| Formula | Space group | Case | experiment | Functional | Remark | Result |
|---|---|---|---|---|---|---|
| BaNiF6 | R-3 | - | - | DFT-PBEsol | - | G$_{VRH}$ 12.48 GPa; E$_{VRH}$ 32.98 GPa; stiffness matrix element C11 57.84 GPa; stiffness matrix element C12 23.01 GPa; stiffness matrix element C13 12.39 GPa |
| BaSrBiF | P4/nmm, No. 129 | on the lattice of BaCaBiF | - | PBEsol+D3 | without LO-TO splitting | highest-frequency Γ mode without LO–TO splitting 230 cm^-1 |
| ScZrTi$_{2}$P$_{2}$ | I4mm, No. 107 | - | - | DFT-HSE06 | - | lowest zone-center optical phonon frequency (negative if imaginary) 174.2 cm^-1 |
| Mo$_{2}$NiSi$_{2}$ | P4/mbm, No. 127 | - | - | PET-OMat-S (machine-learned potential) | without LO-TO splitting | highest-frequency Γ mode without LO–TO splitting 513 cm^-1 |
| Lu$_{4}$InGaN$_{6}$ | P2/m, No. 10 | - | - | DFT-r2SCAN | - | atomic volume 12.6 Å^3/atom |
| plumbous fluoride | Fm$\bar{3}$m, No. 225 | - | shear modulus = 22.43 GPa (fluorite, single crystal, 298 K, Hill average of single-crystal constants, resonance), Young's modulus = 60.6 GPa (β), C11 = 88.8 GPa (cubic, single crystal, 300 K), C12 = 46.63 GPa (cubic, single crystal, 298 K), C44 = 24.52 GPa (cubic, single crystal) | DFT-PBEsol | - | G$_{VRH}$ 24.15 GPa; E$_{VRH}$ 65.60 GPa; stiffness matrix element C11 113.1 GPa; stiffness matrix element C12 59.37 GPa; stiffness matrix element C44 22.48 GPa |
| KTlS3 | Cmc21 | - | - | DFT-HSE06 | - | computed band gap 1.77 eV |
| Mo$_{4}$Cu | I4/m, No. 87 | - | - | PET-OMat-S (machine-learned potential) | - | stiffness matrix element C44 77.64 GPa; ν (Hill average) 0.371; longitudinal wave speed c$_{L}$ in a polycrystal 5.462 km s⁻¹; transverse acoustic velocity v$_{T}$ in polycrystalline form 2.477 km s⁻¹; Debye characteristic temperature from elastic data 335.8 K |